Ba2IrCu in #160, neutral Cu on the Ir site, 28-atom cell, from the pure elements by r2SCAN meta-GGA => formation energy 0.44 eV
yttrium monoaluminate perovskite(0 0 1) surface, 10.3 Å film by BEEF-vdW (remark: doubtful: it includes the strain energy of another functional's geometry) => surface energy per unit area 1.53 J/m^2
MgCdZn4O6 in #143, neutral O-site vacancy (next to 1 Cd, 1 Mg and 2 Zn), 36-atom cell by HSE06 hybrid DFT => calculated maximum bandgap in the neighbourhood of the Fermi energy 2.521 eV, calculated highest occupied to lowest unoccupied eigenvalue gap 2.521 eV
Sc2Mn2Ga2C in #12 by MACE-MPA-0 (machine-learned potential) => Hill shear modulus 49.81 GPa, E_VRH 127.4 GPa, Poisson's ratio ν_H in the Hill approximation 0.279, polycrystalline longitudinal elastic wave velocity v_l 5.356 km/s, shear sound speed (polycrystalline) 2.965 km/s, elastic-constant Debye temperature T_D 401.4 K
ZrRhNiIn in #216, Ag substitutional on In, 1 in 8 by HISS => density of states within about 0.4 eV of the Fermi energy 0.548 states/eV per atom
Mg7CoGe6O21 in #148, middle pair by r2SCAN+rVV10 (remark: doubtful: it includes the strain energy of another functional's geometry) => E_int of the pair (< 0 for attraction) -0.001 eV
CsCl-type PdIn, Sc substitutional on In, 1 in 16 by DFT (PBEsol) => density of states within about 0.4 eV of the Fermi energy 0.377 states/eV per atom
GaAlB2P4 in #8 by r2SCAN meta-GGA => ΔH_f -0.36 eV per atom